First-principles data

HSE06 run on Ga-site vacancy close to the Al₂O₃/In₀.₅Ga₀.₅As(110) interface, 9.1 Å into In₀.₅Ga₀.₅As from interface 2, lower (110) face of In₀.₅Ga₀.₅As against Al₂O₃, site bonded to 4 As (remark: one site in one model; shallow levels aren't counted; the defect moves or rebonds away from this site) finished: stable charge with the Fermi level at the VBM of In0.5Ga0.5As = 1 e, stable charge with the Fermi level at the CBM of In0.5Ga0.5As = -3 e